Calculated properties

Within r²SCAN, F on O's site next to interstitial H in cubic Sc2O3 (Ia-3) (charge 0) is found to have an avg. Bader charge (2 Sc sites, 3.6 Å from defect center) of 2.08 e, a Bader effective charge of an individual Sc atom at a distance of 3.7 Å from the defect center of 2.07 e, a Bader effective charge of an individual Sc atom at a distance of 3.8 Å from the defect center of 2.06 e, a Bader effective charge of an individual O atom at a distance of 4.0 Å from the defect center of -1.37 e, a Bader effective charge of an individual O atom at a distance of 4.1 Å from the defect center of -1.37 e and an avg. Bader charge (2 O sites, 4.2 Å from defect center) of -1.38 e.
Within r2SCAN+rVV10, one scandium atom on free-standing graphene with a single carbon vacancy whose 3 rim atoms are replaced by nitrogen (at the relaxed adatom position) (remark: an electronic state is unsure) is found to have a Bader partial charge of scandium of 1.76 e, a Hirshfeld spin moment of Sc of 0.54 Bohr magnetons, a total spin moment M_tot of 0.92 Bohr magnetons and a shortest Sc-N distance of 2.00 Å.